Computed values

We ran r2SCAN meta-GGA on interstitial O at the Σ7 (321)[-111] symmetric tilt grain boundary in CsCl-type NiAl (most stable interstitial site, one solute atom per 0.92 nm²) (remark: not checked against measurements) and found that its segregation energy relative to an interstitial site in bulk NiAl (negative = favourable) is -1.55 eV.